DFT results

formula, system, theory, remark, result
Si2H6 adsorbed on Cl-precovered (9.0 nm⁻²) Si-terminated CoSi2(111), surface cell area 1.12 nm², rev-vdW-DF2, this method missed its lab check on clean surfaces; the surface itself rearranges; may include a further rebuilding of the surface, energy of adsorption (negative = exothermic) -0.26 eV; adsorption energy penalty vs. the clean surface (positive = weaker binding) 0.09 eV
CH3CH(CH3)OH on CO-precovered Ru(0001) (9.8 CO/nm²), surface cell area 1.02 nm², optB88-vdW//rev-vdW-DF2, the same calculation in rev-vdW-DF2 missed its lab check on clean surfaces, energy of adsorption (negative = exothermic) -1.17 eV; adsorption energy penalty vs. the clean surface (positive = weaker binding) -0.21 eV
ZrCp(NMe2)3 adsorbed on bare GaN(10-10), "coverage 0.55 × 10¹⁴ cm⁻², molecular state", HSE06-D3//r²SCAN+rVV10, "not checked against measurements; partly dissociated, with a bond stretched by over 18%", "adsorption energy, defined as E(adsorbate/surface) − E(surface) − E(free adsorbate) -4.11 eV"
chd adsorbed on Rh(111) precovered with 11.9 H per nm², "1.01 nm² cell, chd: 1,3-cyclohexadiene", r²SCAN+rVV10//rev-vdW-DF2, the same calculation in rev-vdW-DF2 missed its lab check on clean surfaces; the slab's lower magnetic state isn't used, energy of adsorption (negative = exothermic) -2.34 eV; adsorption energy penalty vs. the clean surface (positive = weaker binding) 0.47 eV
F atom on Si-terminated PtSi(011) with axes b < a < c and an existing F coverage of 5.1 nm⁻², surface cell area 1.58 nm², rev-vdW-DF2, this method missed its lab check on clean surfaces; the surface itself rearranges, energy of adsorption (negative = exothermic) -4.71 eV; adsorption energy penalty vs. the clean surface (positive = weaker binding) 0.98 eV
CH3CH2OH adsorbed on Mo(110) precovered with 1.1 PhMe per nm², 1.75 nm² cell, rev-vdW-DF2, this method missed its lab check on clean surfaces, energy of adsorption (negative = exothermic) -0.83 eV
"atomic N adsorbed on GaAs(100)-(2×2), ending in As dimers with one H each", 0.78/nm² coverage, rev-vdW-DF2//r²SCAN+rVV10, "not checked against measurements; at best metastable, as a reacted form is lower in r2SCAN+rVV10; a bond of the surface opens", "adsorption energy, defined as E(adsorbate/surface) − E(surface) − E(free adsorbate) -4.06 eV; ΔE_ads relative to ½ N2(g) 1.09 eV"
H2 adsorbed on H-precovered (20.5 nm⁻²) Al-terminated RuAl(100), surface cell area 1.07 nm², r²SCAN+rVV10//rev-vdW-DF2, the same calculation in rev-vdW-DF2 missed its lab check on clean surfaces, energy of adsorption (negative = exothermic) -0.46 eV; adsorption energy penalty vs. the clean surface (positive = weaker binding) -0.41 eV
SiH3N(CH3)2 adsorbed on Si-terminated TaSi2(10-12) precovered with 7.9 CH3O per nm², 1.53 nm² cell, optB88-vdW//rev-vdW-DF2, the same calculation in rev-vdW-DF2 missed its lab check on clean surfaces; the surface itself rearranges; the layer rearranges into a lower form than its reference; an adsorbed state may be short-lived; it may split as it lands; the layer has a lower arrangement that the search missed; the search may have missed a lower arrangement of the layer; may include a further rebuilding of the surface, energy of adsorption (negative = exothermic) -0.48 eV
Si2H6 on Cl-precovered Ir(111) (7.8 Cl/nm²), surface cell area 1.03 nm², rev-vdW-DF2, "this method missed its lab check on clean surfaces; the layer rearranges into a higher form than its reference, and a lower one may exist; a pose with a barely broken bond is lower; an adsorbed state may be short-lived; it may split as it lands; the search may have missed a lower arrangement of the layer", energy of adsorption (negative = exothermic) -0.62 eV
Al(C2H5)3 adsorbed on Al-terminated θ-CuAl2(001) precovered with 2.2 hfac per nm², "1.83 nm² cell, hfac: hexafluoroacetylacetonate", optB88-vdW//rev-vdW-DF2, the same calculation in rev-vdW-DF2 missed its lab check on clean surfaces; the layer rearranges into a lower form than its reference; the search may have missed a lower arrangement of the layer, energy of adsorption (negative = exothermic) -0.98 eV
O3 on the bare (001) surface of anatase TiO2, "coverage 0.78 × 10¹⁴ cm⁻², molecular state", RPBE-D3//r²SCAN+rVV10, "the real surface's reconstruction is left out; the surface is metastable, as it has a lower form; at best metastable, as a reacted form is lower in r2SCAN+rVV10; a bond of the surface opens", "adsorption energy, defined as E(adsorbate/surface) − E(surface) − E(free adsorbate) -0.67 eV"
PH3 on hydroxylated monoclinic ZrO2(001) with 7.5 bridging OH per nm², "coverage 0.93 × 10¹⁴ cm⁻², molecular state", ωB97M-V//r²SCAN+rVV10, not checked against measurements, "adsorption energy, defined as E(adsorbate/surface) − E(surface) − E(free adsorbate) -0.52 eV"
"SiMe3Cl adsorbed on hydroxylated tetragonal SrTiO3(001), SrO-ended, with 3.3 OH that bridge two Sr and 3.3 lattice OH per nm²", "coverage 0.83 per nm², intact", r²SCAN+rVV10, "not checked against measurements; the real surface's reconstruction is left out; the surface is metastable, as it has a lower form; at best metastable, as a reacted form is lower in r2SCAN+rVV10", "adsorption energy, defined as E(adsorbate/surface) − E(surface) − E(free adsorbate) -0.62 eV"
MoO2Cl2 adsorbed on Mo-precovered (17.7 nm⁻²) Si-terminated Mo3Si(110), surface cell area 1.35 nm², optB88-vdW//rev-vdW-DF2, the same calculation in rev-vdW-DF2 missed its lab check on clean surfaces; an adsorbed state may be short-lived; it may split as it lands, energy of adsorption (negative = exothermic) -7.31 eV
OH on Pt(111) with one fcc-hollow O per four surface Pt atoms in a (2×2) arrangement, "coverage 0.94 × 10¹⁴ cm⁻², molecular state", RPBE, not checked against measurements, "adsorption energy, defined as E(adsorbate/surface) − E(surface) − E(free adsorbate) -1.83 eV"
Al(N(CH3)2)2(acac) adsorbed on Al-terminated Ni2Al3(10-11), acac: acetylacetonate, r²SCAN+rVV10//rev-vdW-DF2, the same calculation in rev-vdW-DF2 missed its lab check, "energy of adsorption (negative = exothermic) -3.85 eV; formation energy with Al(s), CH4(g), H2O(g), NH3(g) and H2(g) as reference species 4.04 eV"
adsorbed SiH2Cl2 on a CoSi(100) surface terminated by cobalt and silicon and already carrying 2.6 acetylacetonate ligands per square nanometer, "1.56 nm² cell, acac: acetylacetonate", RPBE//rev-vdW-DF2, the same calculation in rev-vdW-DF2 missed its lab check on clean surfaces; it may split as it lands, energy of adsorption (negative = exothermic) 0.16 eV
Al(N(CH3)2)3 adsorbed on Al/Ni-terminated NiAl(110) precovered with 4.3 N(CH3)2 per nm², surface cell area 1.64 nm², RPBE//rev-vdW-DF2, the same calculation in rev-vdW-DF2 missed its lab check on clean surfaces; the search may have missed a lower arrangement of the layer, energy of adsorption (negative = exothermic) 0.40 eV
TiI4* on Al-terminated Al3Ti(110) precovered by CH3CH(CH2)CH3* at 3.6 nm⁻², surface cell area 1.4 nm², RPBE//rev-vdW-DF2, the same calculation in rev-vdW-DF2 missed its lab check on clean surfaces; it may split as it lands, energy of adsorption (negative = exothermic) 0.47 eV
C2H2 adsorbed on Si/Ti-terminated C54-TiSi2(131) (axes a < b < c), -, optB88-vdW//rev-vdW-DF2, the same calculation in rev-vdW-DF2 missed its lab check, energy of adsorption (negative = exothermic) -2.84 eV; ΔE_form (ref. CH4(g) and H2(g)) 1.59 eV
Ge(100)-(2×1) with one OH and one H on each dimer (OH all on the same side of the row) and adsorbed NO, "coverage 0.78 × 10¹⁴ cm⁻², molecular state", r²SCAN+rVV10, "not checked against measurements; at best metastable, as a reacted form is lower in r2SCAN+rVV10", "adsorption energy, defined as E(adsorbate/surface) − E(surface) − E(free adsorbate) -0.26 eV"
W(110) with adsorbed CH3C(CH2)OH, -, rev-vdW-DF2, this method missed its lab check, "energy of adsorption (negative = exothermic) -2.04 eV; formation energy relative to CH4(g), H2O(g) and H2(g) 1.31 eV"
"SF6/Si0.5Ge0.5(100)-p(2×2), bare surface, buckled dimers", "coverage 0.82 × 10¹⁴ cm⁻², molecular state", r²SCAN+rVV10, "this method missed its lab check; one random arrangement of the alloy; at best metastable, as a reacted form is lower in r2SCAN+rVV10", "adsorption energy, defined as E(adsorbate/surface) − E(surface) − E(free adsorbate) -0.27 eV"
Zr(NMe2)4 adsorbed on bare Cu2O(111), "coverage 0.81 per nm², intact", r²SCAN+rVV10, not checked against measurements, "adsorption energy, defined as E(adsorbate/surface) − E(surface) − E(free adsorbate) -4.10 eV"
MgCp2 adsorbed on amorphous SiO2 with 4.1 OH per nm², "coverage 0.69 per nm², intact", RPBE-D3//r²SCAN+rVV10, "the same calculation in r2SCAN+rVV10 missed its lab check; partly dissociated, with a bond stretched by over 18%; one small patch, and a learned potential made the glass; the surface is metastable, as it has a lower form", "adsorption energy, defined as E(adsorbate/surface) − E(surface) − E(free adsorbate) -1.13 eV"
SiH3N(CH3)2 adsorbed on Si-terminated IrSi(011) (axes b < a < c) precovered with 2.5 CH2CHCH2 per nm², surface cell area 1.57 nm², optB88-vdW//rev-vdW-DF2, "the same calculation in rev-vdW-DF2 missed its lab check on clean surfaces; the layer rearranges into a higher form than its reference, and a lower one may exist; it may split as it lands", energy of adsorption (negative = exothermic) -0.48 eV
"adsorbed H2 on CoAl(110) (mixed Al/Co termination, H precoverage 6.6 nm⁻²)", surface cell area 0.91 nm², r²SCAN+rVV10//rev-vdW-DF2, "the same calculation in rev-vdW-DF2 missed its lab check on clean surfaces; a stray imaginary mode, so a lower structure may lie near; an adsorbed state may be short-lived; only a state on top of the layer, and a chemisorbed one may have been missed; the slab's lower magnetic state isn't used", energy of adsorption (negative = exothermic) -0.05 eV
ZrCl4 adsorbed on a fluorinated hexagonal La2O3(0001) surface carrying 15.0 F atoms per nm², "coverage 0.83 × 10¹⁴ cm⁻², molecular state", RPBE-D3//r²SCAN+rVV10, "not checked against measurements; one of several forms of this termination; the surface is metastable, as it has a lower form; a bond of the surface opens", "adsorption energy, defined as E(adsorbate/surface) − E(surface) − E(free adsorbate) -1.16 eV"
"IrCl(CO)3 adsorbed on (110)-oriented, Al/Ir-terminated IrAl after prior adsorption of 3.9 C2H5 per nm²", surface cell area 1.02 nm², optB88-vdW//rev-vdW-DF2, the same calculation in rev-vdW-DF2 missed its lab check on clean surfaces, energy of adsorption (negative = exothermic) -2.73 eV
Si2H6 on Si-terminated tetragonal MoSi2(112) with 4.0 PF3 nm⁻² preadsorbed, surface cell area 1.24 nm², optB88-vdW//rev-vdW-DF2, the same calculation in rev-vdW-DF2 missed its lab check on clean surfaces; the surface itself rearranges; the layer rearranges into a lower form than its reference; an adsorbed state may be short-lived; the layer has a lower arrangement that the search missed; the search may have missed a lower arrangement of the layer, energy of adsorption (negative = exothermic) -0.63 eV; adsorption energy penalty vs. the clean surface (positive = weaker binding) -0.17 eV
CH4 adsorbed on bare 4H-SiC(11-20), "coverage 0.93 per nm², intact", HSE06-D3//r²SCAN+rVV10, the same calculation in r2SCAN+rVV10 missed its lab check, "adsorption energy, defined as E(adsorbate/surface) − E(surface) − E(free adsorbate) -0.27 eV"